DFT results

Within r2SCAN, ZnHg3S2Te2 (Pmm2) (remark: without LO-TO splitting) is found to have a highest-frequency Γ mode without LO–TO splitting of 252 cm⁻¹.
TiNa2TeO6 (Fm-3m) was studied in mBEEF (remark: doubtful), where its hole effective mass mh* harmonically averaged over directions equals 1.393 m0.